| crystal | space group | system | theory | remark | result |
|---|---|---|---|---|---|
| monoclinic HfO2 | P21/c | In on Hf's site next to interstitial H, charge -1, spin 1/2, about C1 symmetry, nucleus: O with 4 Hf at 2.12 to 2.28 Å, 2.14 Å from the atom with the most spin | hybrid DFT (HSE06) | this charge is never the stable one; the sign means little, as η is near 1 | ¹⁷O quadrupole coupling constant -0.36 MHz; quadrupole asymmetry parameter 0.90 |
| alpha-Al$_2$O$_3$ | - | Ru$_{\mathrm{i}}$ defect, charge -1, spin 1/2, about C1 symmetry, nucleus: O with 3 Al at 1.83 to 1.93 Å and 1 Ru at 2.25 Å, 2.25 Å from the atom with the most spin | r2SCAN on HSE06 geometries | this charge is never the stable one | ¹⁷O quadrupole coupling constant 1.86 MHz; ∫(ρ↑ − ρ↓) dV over the atom's Voronoi cell 0.082 electrons |
| monoclinic ZrO2 | P21/c | C on O's site next to F on O's site, charge 0, spin 1/2, on the O site with 4 Zr at a mean 2.21 Å and the O site with 3 Zr at a mean 2.09 Å, about C1 symmetry, nucleus: O with 4 Zr at 2.15 to 2.30 Å, 2.59 Å from the atom with the most spin | r2SCAN on HSE06 geometries | this charge is never the stable one | ¹⁷O quadrupole coupling constant -1.06 MHz; ∫(ρ↑ − ρ↓) dV over the atom's Voronoi cell 0.063 electrons |